DFT results

RuCoAl2 [R-3m], Pd substituting for Co, 1 in 8 by r2SCAN -> cell parameter a 4.132 angstrom, unit-cell parameter c 20.27 angstrom, doped-site bond distance d<sub>avg</sub>, averaged over the 14 nearest neighbours 2.722 angstrom, volumetric strain based on volume per atom 1.201 %
NaBr (sodium bromide) [R-3m], neutral sodium vacancy defect, (111) biaxial strain ε = +1.5%, 32-atom cell, Br-rich limit by PBE+D3(BJ) (remark: doubtful: it includes the strain energy of another functional's geometry) -> formation energy E<sub>f</sub> 0.99 eV
WMo<sub>2</sub>C<sub>3</sub> [P-6m2], molybdenum-site vanadium, 1 in every 8 substituted by r2SCAN -> cell parameter a 2.908 angstrom, unit-cell parameter c 8.448 angstrom, doped-site bond distance d<sub>avg</sub>, averaged over the 6 nearest neighbours 2.173 angstrom, volumetric strain based on volume per atom -0.900 %
(11-20) TaNbN<sub>2</sub> surface [P-6m2], 8.9-Å-thick slab by PBEsol -> E<sub>vac</sub> − E<sub>F</sub> 4.05 eV
ZnGeN<sub>2</sub> (zinc germanium nitride) [P2<sub>1</sub>/c] by HSE06@PBE -> calculated E<sub>gap</sub> 3.02 eV [observed: ZnGeN2 (Pna21): band gap = 3.3 eV (approximate value)]
Tb3Al [Pm-3m], (111) surface, 5.5 Å film by PBE -> E<sub>vac</sub> − E<sub>F</sub> 3.33 eV
W2SSe3 [P3m1] by HSE06 -> calculated widest band gap in the vicinity of the Fermi level 1.357 eV, calculated gap between the highest occupied and lowest unoccupied levels 1.357 eV
BaMn2P2 [I4/mmm], (101) surface, 7.2 Å film by vdW-DF-C09 -> electronic density of states near the Fermi level (within about 0.2 eV) 0.788 states/eV per atom, DOS spin polarization near E<sub>F</sub> -54.90 %, largest local magnetic moment (spin contribution) 2.827 μ_B
WNbS3Te [P3m1], neutral Te vacancy, 24-atom cell, from the pure elements by PBE+D3(BJ) -> formation energy E<sub>f</sub> 0.72 eV
WTiSi2 [Imm2] by PBE (remark: doubtful: it includes the strain energy of another functional's geometry) -> E<sub>form</sub> -0.29 eV per atom
Pt<sub>2</sub>InAs [Pmn2<sub>1</sub>] by LDA (remark: without LO-TO splitting) -> highest phonon wavenumber at q = 0 (without LO–TO splitting) 246 1/cm
(010) InGa<sub>2</sub>Al<sub>2</sub>As<sub>5</sub> surface [Cm], 6.2-Å-thick slab by PBE -> surface energy σ 0.62 J/m²